Ru at the coincidence interface between Ir(111) and bilayer graphene, 1 solute atom/0.83 nm², supercell matching 13:16 surface cells, rotation θ = 13.9°, ε(graphene) = -0.5%, -0.5% by rev-vdW-DF2 (remark: the same calculation in r2SCAN missed its lab check; an idealized interface, with no sites tried inside the graphene) => ΔW<sub>sep</sub> per solute atom (Rice-Wang), solute on the Ir fracture surface, negative for embrittlement 0.00 eV
P substituting for Mo at the coincidence interface of tetragonal MoSi2(110) with N-terminated TiN(111), one solute atom per 0.71 nm², matched at 4:9 surface cells, rotated by 0.1°, TiN strained by 0.9% and 0.6% by PBEsol (remark: the same calculation in r2SCAN missed its lab check; an idealized interface, with no sites tried inside the TiN; the fracture surfaces are metastable) => Rice-Wang embrittlement energy per solute atom, signed negative for embrittlers and positive for cohesion enhancers, solute ending up on the MoSi<sub>2</sub> fracture surface -3.37 eV
Cu on the Rh site at the coincidence interface between RhAl(110) and O-terminated α-quartz SiO<sub>2</sub>(0001), 1.25 nm² of interface per solute atom, surface cell ratio 10:6, relative rotation 0°, residual SiO<sub>2</sub> strain 0.9% / -1.1% by r²SCAN (remark: this method missed its lab check; an idealized interface, with no sites tried inside the SiO2; the partner has distorted; the conductor would break within itself first; the fracture surfaces are metastable; the bare oxygen-rich face may have a lower form) => Rice-Wang embrittlement energy per solute atom, signed negative for embrittlers and positive for cohesion enhancers, solute ending up on the RhAl fracture surface 0.40 eV, change in interfacial work of separation ΔW<sub>sep</sub> per area, solute on the RhAl side after fracture 0.05 J/m2
H at the Cu(111)/Mo(110) coincidence interface, solute coverage 1 atom per 1.11 nm², 10:8 coincidence cell, 5.3° rotation, Mo strained 0.3% and -1.7% by RPBE (remark: the same calculation in r2SCAN missed its lab check; an idealized interface, with no sites tried inside the Mo; the conductor would break within itself first) => ΔW<sub>sep</sub> per solute atom (Rice-Wang), solute on the Mo fracture surface, negative for embrittlement -0.70 eV